First-principles data

HfO2 in the polar orthorhombic Pca2_1 structure with Al replacing 6.25% and Y replacing 6.25% of the cations, charge-balanced by vacancies on 3.12% of the O sites, stress-free, one quasi-random Hf28Al2Y2O62 cell, uniform polarization reversal through the tetragonal structure by r2SCAN+rVV10 (remark: not checked against measurements; the polar phase is strongly distorted; the tetragonal structure is distorted; the reversed state isn't stable) => barrier to reach the tetragonal phase 10.3 meV per formula unit
clean TiSi2(001) with the C54 structure, reaction Hf(NMe2)4 → Hf(NMe2)3* + NMe2* (Hf(NMe2)4 = tetrakis(dimethylamido)hafnium) at a full inhibitor layer of 3-hexyne (bound by hexyne → C6H9* + H*; 2.6 per nm²), 1.57 nm² cell by r2SCAN+rVV10 (remark: not checked against measurements; the slab has a lower form) => transition-state energy (relative to the separated reactants) 1.88 eV, activation barrier (from the adsorbed state) 2.56 eV, shift of the transition-state energy by the inhibitor (inhibited less uninhibited surface, each at its best site) 4.70 eV, reaction energy (from the separated reactants to the adsorbed products) 1.56 eV
amorphous Ga-Zn oxide (Ga:Zn = 2:1), H atom (neighbours Ga at 1.63 Å (which has 3 O), Zn at 1.92 Å (3 O); nearest O at 2.65 and 2.71 Å) at an O vacancy holding one H (charge 0; as H on metal; the missing O was bonded to 2 Ga and 1 Zn; nearest metals Zn at 1.9 Å, Ga at 2.0 Å, Ga at 2.5 Å, Ga at 2.7 Å and Ga at 3.2 Å) by LAK on r2SCAN geometries (remark: a learned potential made the glass; this form is never the stable one in HSE06) => net s spin on the atom (in its PAW sphere) 0.005 electrons
isolated neutral Mn–Tl atom pair, lowest electronic state found, relative to the separate atoms by scalar-relativistic Hartree-Fock (remark: not checked against measurements) => interaction energy (0.3 Å apart) 11119.8 eV, interaction energy (0.35 Å apart) 7356.7 eV, interaction energy (0.4 Å apart) 5009.3 eV, interaction energy (0.45 Å apart) 3536.5 eV, interaction energy (0.5 Å apart) 2566.6 eV, interaction energy (0.6 Å apart) 1399.0 eV
In-Ga-Zn oxide (amorphous, 10:1:1 metal atomic ratio), In atom (bonded to 6 O; 2.66 Å from the defect) at an O vacancy holding two H (charge +2; as one H on metal and a hydroxyl; the missing O was bonded to 3 In; nearest metals In at 1.8 Å, In at 2.3 Å, In at 2.3 Å, In at 3.2 Å and In at 3.6 Å) by DFT (r2SCAN) (remark: such values missed their lab check, which had only other elements; a learned potential made the glass) => quadrupole coupling C_Q of ¹¹⁵In 157 MHz, field-gradient asymmetry η 0.57
amorphous HfO2 surface with an OH density of 6.7 nm⁻², reaction CH3S* + H* → MeSH at a full inhibitor layer of methanethiol (bound by MeSH + OH* → CH3S* + H2O; 3.3 per nm²), 1.19 nm² cell by r2SCAN+rVV10 (remark: an unconfirmed saddle; one patch of a glass that a learned potential made) => H-S distance at the transition state (a bond that the reaction forms) 1.43 Å, O-H distance at the transition state (a bond that the reaction breaks) 1.67 Å, S-Hf distance at the transition state (a bond that the reaction breaks, shorter of two) 2.77 Å, S-Hf distance at the transition state (a bond that the reaction breaks, longer of two) 3.13 Å, lower bound on the transition state's imaginary frequency 52 cm-1
low-cristobalite SiO2 (101) facet terminated by single silanols at 4.9/nm², Cl atom (in Cl3H2MoO2; bonded to Mo; one of 3 alike) of the adsorbed product of the step O-MoOCl3* + H2O → O-MoCl3(OH)2* (earlier: MoOCl4 binds at O-H and loses Cl as HCl), coverage 0.61 per nm² by PBEsol ΔSCF on r2SCAN+rVV10 geometries (remark: not checked against measurements; the product may have lower forms) => core-level Cl 2p3/2 binding-energy shift (relative to Cl bonded to Mo in gaseous MoOCl4) -1.08 eV
Si, Li substitutional, charge -1, 2 unpaired electrons, no free-carrier scattering by r2SCAN + T-matrix and Boltzmann transport (remark: this method missed its lab check on dopants that give free carriers; leaves out scattering by the defect's spin or reorientation; rough, as its electronic state depends on the k-points; rough, as an atom is too loosely held to be harmonic) => lattice thermal conductivity at 300 K (1e17 defects/cm³) 162 W/(m K), lattice thermal conductivity at 300 K (1e18 defects/cm³) 151 W/(m K), lattice thermal conductivity at 300 K (1e19 defects/cm³) 108 W/(m K), lattice thermal conductivity at 300 K (1e20 defects/cm³) 44.0 W/(m K)
gas-phase reaction ZnCl(OSiMe3) → ZnCl + OSiMe3 by a collision-limit estimate on ωB97M(2)//PBE0-D3(BJ) (remark: not checked against measurements) => log10 of an upper bound on the high-pressure rate constant in s⁻¹ (200 °C) -29.4, log10 of an upper bound on the high-pressure rate constant in s⁻¹ (300 °C) -21.1, log10 of an upper bound on the high-pressure rate constant in s⁻¹ (400 °C) -15.2
amorphous gallium zinc oxide with an atomic Ga:Zn ratio of 1:1, O atom (bonded to 2 Ga and 1 Zn; 2.57 Å from the defect) at interstitial H (charge -1; as a hydroxyl; nearest metals Ga at 2.4 Å, Ga at 2.5 Å, Zn at 2.5 Å, Ga at 2.7 Å and Ga at 2.9 Å) by HSE06 on r2SCAN geometries (remark: such values missed their lab check; a learned potential made the glass; metals trap two of the electrons, and in HSE06 such forms are almost never as stable as charge +1; includes a lasting rearrangement of the glass) => quadrupole coupling C_Q of ¹⁷O 5.95 MHz
In-doped wurtzite AlN with In on 16.7% of cation sites, (0001) film at +3% biaxial strain, one quasi-random Al40In8N48 cell, uniform polarization reversal through the layered hexagonal structure by DFT (LDA) (remark: the same calculation in r2SCAN+rVV10 missed its lab check; real films switch at far lower fields) => intrinsic coercive field from the path's steepest slope (forward) 26.7 MV/cm, intrinsic coercive field from the path's steepest slope (backward) 26.5 MV/cm
adsorbed H2S on the Si0.5Ge0.5(100)-2×1 surface with singly Cl-terminated dimers (one Cl per dimer atom), coverage 0.82 per nm², intact by ωB97M-V//r2SCAN+rVV10 (remark: not checked against measurements; one random arrangement of the alloy) => adsorption energy (negative if bound) -0.17 eV
N adatoms on the Si-terminated (011) surface of IrSi (axes b < a < c), 1.57 nm² cell by rev-vdW-DF2 (remark: the surface itself rearranges; at best metastable in rev-vdW-DF2; the thin slab's top layer has slid) => work function (10.2 per nm²) 5.65 eV, mean Bader charge per adsorbate (10.2 per nm²) -1.76 e, work function (11.4 per nm²) 5.38 eV, mean Bader charge per adsorbate (11.4 per nm²) -1.70 e
BaAl2Ge2 (Pnma), r2SCAN structure, axes b < a < c by LAK (remark: its Fermi surface is small, so slight doping could change this greatly) => ballistic conductance per area (across the (111) plane) 0.0230 ×10¹⁵ S/m²
clean (100)-oriented TiN surface, MoO2Cl2 adsorbed on a full inhibitor layer of pyridine (bound by pyridine → C5H4N* + ½ H2; 4.5 per nm²), less one molecule per cell,, 1.78 nm² cell by r2SCAN+rVV10 (remark: not checked against measurements; the adsorbed precursor is ionized, so this holds only at about one per cell) => molecular adsorption energy (negative if bound) -1.29 eV
InGaZnO4 (P2/m), W on In's site next to a vacancy of In, Ga and Zn ordered in rows, charge +1, spin 1/2, on the In site with 6 O at a mean 2.19 Å and the In site with 6 O at a mean 2.19 Å, about C1 symmetry, nucleus: Zn with 5 O at 1.97 to 2.20 Å, 2.02 Å from the atom with the most spin by DD-PBE0 on HSE06 geometries (remark: the isotropic part lacks core polarization) => isotropic ⁶⁷Zn hyperfine coupling a -17.7 MHz, axial ⁶⁷Zn hyperfine coupling b (A∥ = a + 2b) 1.95 MHz
CH3CH2CH3/Ru(10-15) by r2SCAN+rVV10//rev-vdW-DF2 (remark: the same calculation in rev-vdW-DF2 missed its lab check) => adsorption energy (negative if bound) -0.92 eV, formation energy (against CH4(g) and H2(g)) 0.59 eV
cubic Fe (Im-3m), vacancy-trapped carbon, ferromagnetic, vacancies in equilibrium, under 1 bar each of CH4 and H2, if no compound forms by PBEsol on rescaled RPBE geometries (remark: not checked against measurements) => log10 of the solubility in C atoms per host atom (100 °C) -36.2, log10 of the solubility in C atoms per host atom (400 °C) -17.3, log10 of the solubility in C atoms per host atom (800 °C) -8.3
amorphous Co20Al80, melt-quenched, atoms at rest by PBEsol + Kubo-Greenwood (remark: the same calculation in r2SCAN missed its lab check on glasses; a learned potential made the glass) => residual resistivity 129 μΩ cm
F interstitial in amorphous In-Ga-Zn-O (In:Ga:Zn = 1:2:1), Fermi level at the conduction band minimum, against ½F2 by HSE06 (relaxed in HSE06) (remark: a learned potential made the glass; not checked against measurements) => standard deviation over sites of the formation energy (charge -1) 0.21 eV
the reaction O2* → 2 O* on Si-terminated tetragonal MoSi2(112) precovered with 12.1 O per nm², 1.24 nm² cell by harmonic transition-state theory on RPBE//rev-vdW-DF2 (remark: the surface itself rearranges; the layer rearranges into a higher form than its reference, and a lower one may exist; the layer has a lower arrangement that the search missed; may include a further rebuilding of the surface; the path may rise further; only an estimate, as no saddle converged) => log10 of the backward rate constant in s⁻¹ (300 °C, per site at unit coverages) -21.7
abstraction reaction ReF6 + H → ReF5 + HF in the gas phase by PW6B95-D3(BJ)//ωB97X-D3(BJ) (remark: the same calculation in ωB97M-V missed its lab check on activation energies; strong spin-orbit coupling is left out) => activation enthalpy at 298 K (from separated reactants, triplet path) 11.9 kJ/mol
gas-phase dissociative electron attachment e⁻ + GeMe2(OH)2 → GeMe(OH)2 + CH3⁻ by PBE0-D3(BJ)//ωB97X-D3(BJ) (remark: not checked against measurements) => thermochemical threshold energy at 0 K 3.39 eV
α-Al2O3 (R-3c), interstitial K by hybrid DFT (HSE06) (remark: this charge state isn't settled) => distance from the K atom to its nearest neighbour, O (charge -1) 2.17 Å
HCl/m-ZrO2(-111) at a coverage of 10.5 HCl per nm², starting from the clean surface, 1.33 nm² cell by r2SCAN+rVV10 (remark: a rebuilt layer, which a real surface needn't reach; from a provisional projection) => mean ICOHP of the intact back bonds to Zr before the modification (surface O bonded to 1 H of the added atoms) -3.96 eV, mean ICOHP of the intact back bonds to Zr after the modification (surface O bonded to 1 H of the added atoms) -2.94 eV
cubic Ga1 Li2 Pd1 (F-43m) by DFT-PBEsol (remark: not checked against measurements) => squared Drude plasma energy 55.8 eV²
In-Ga-Zn oxide (amorphous, 3:1:1 metal atomic ratio), H atom (neighbours Zn at 1.64 Å (which has 3 O), In at 1.85 Å (5 O); nearest O at 2.36 and 2.66 Å) at an O vacancy holding one H (charge -1; as H on metal; the missing O was bonded to 2 In and 2 Zn; nearest metals Ga at 1.6 Å, In at 1.6 Å, Zn at 2.1 Å, Ga at 3.2 Å and Zn at 3.4 Å) by HSE06 on r2SCAN geometries (remark: such values missed their lab check, which had only other elements; a learned potential made the glass; it may ionize in a larger cell; metals trap two of the electrons, and in HSE06 such forms are almost never as stable as charge +1) => quadrupole coupling C_Q of ²H 0.092 MHz, field-gradient asymmetry η 0.04
polar orthorhombic (Pca21) Hf0.75Zr0.25O2 with La on 6.25% of the cation sites and compensating vacancies on 1.56% of the O sites, stress-free, one quasi-random Hf23Zr7La2O63 cell by r2SCAN+rVV10 (remark: not checked against measurements) => mean optical permittivity 4.78
Zn(C2H4O7P2)(H2O)3²⁻ (aq), distorted trigonal bipyramidal, singlet, ligand bound by 2 phosphoryl O, protonated at alcohol O; ligand, in any protonation state: 1-hydroxyethane-1,1-diphosphonate by ωB97M-V/SMD//B3LYP-D4 with no outer waters => Wiberg bond order from Zn to the ligand's phosphoryl O 0.16, lowest Wiberg bond order from Zn to water 0.11, highest Wiberg bond order from Zn to water 0.13
interstitial N segregated to the (101)[010] STGB of the θ phase CuAl2, one solute atom per 0.92 nm² by RPBE (remark: not checked against measurements; a lower structure of the clean boundary exists) => segregation energy from an interstitial site in bulk CuAl2 (negative if bound) (most stable site) -0.47 eV
Al(N(CH3)2)2Cl adsorbed on Al/Co-terminated CoAl(110) by RPBE//rev-vdW-DF2 (remark: the same calculation in rev-vdW-DF2 missed its lab check on binding energies) => harmonic free energy of adsorption at 10 Pa (200 °C) 0.58 eV, harmonic free energy of adsorption at 10 Pa (300 °C) 0.89 eV, harmonic free energy of adsorption at 10 Pa (400 °C) 1.20 eV
orthorhombic Ni1 Si1 (Pnma), Pt randomly substituted for Ni, 12.0 per 100 lattice sites, or 24% of the Ni sites by DFT-PBEsol => shortest distance from Pt to the nearest Pt 2.73 Å, shortest distance from Pt to the nearest Ni 2.63 Å, shortest distance from Pt to the nearest Si 2.32 Å, shortest distance from Ni to the nearest Ni 2.62 Å, shortest distance from Ni to the nearest Si 2.21 Å, shortest distance from Si to the nearest Si 2.52 Å